According to G0W0@HSE06 (with r²SCAN's spin-orbit coupling added), Cd3ZnO4 in Pmn2_1 (start: HSE06) has a smallest direct quasiparticle gap from G0W0 on top of HSE06, including SOC of 1.86 eV and an excess of the smallest direct quasiparticle bandgap over the fundamental one in one-shot GW from HSE06, with spin–orbit interaction of 0.00 eV.